Simulation summary

When a neutral O vacancy (site 2 of 6) in InAlGa2O6 [Cm] (30-atom cell, from the pure elements) is calculated with r²SCAN (remark: doubtful: it includes the strain energy of another functional's geometry), the E_f is 3.33 eV.

We ran PBEsol on a neutral nitrogen vacancy defect (site 1 of 5) in AlIn2Sc2N5 [Imm2, orthorhombic] (30-atom simulation cell, with respect to the elemental phases) and found that its E_f is 2.03 eV.

We ran PBE on a neutral Pd vacancy in Ag2PdO2 [Immm] (35-atom cell, from the pure elements) and found that its E_f is 1.18 eV.

When a neutral tellurium vacancy defect (3-fold site) in GeSb2Se2Te2 [R3m, rhombohedral] (28-atom simulation cell, with respect to the elemental phases) is calculated with r²SCAN+rVV10, the E_f is 1.50 eV.

When a neutral Nb vacancy in NbMo2CN2 [P-6m2] (24-atom cell, from the pure elements) is calculated with PET-OMAD-S (machine-learned potential), the E_f is 1.98 eV.

We ran rSCAN on a neutral arsenic-on-indium antisite in AlGaInAs3 [P3m1, trigonal] (24-atom simulation cell, with respect to the elemental phases) (remark: doubtful: it includes the strain energy of another functional's geometry) and found that its E_f is 1.88 eV.

We ran r²SCAN+rVV10 on a neutral scandium vacancy defect in Al3ScO6 [R3, rhombohedral] (40-atom simulation cell, with respect to the elemental phases) (remark: doubtful: it includes the strain energy of another functional's geometry) and found that its E_f is 13.52 eV.

When a neutral sulfur vacancy defect (site 4 of 6) in HgCd5S6 [Pm, monoclinic] (24-atom simulation cell, with respect to the elemental phases) is calculated with PBEsol, the E_f is 2.14 eV.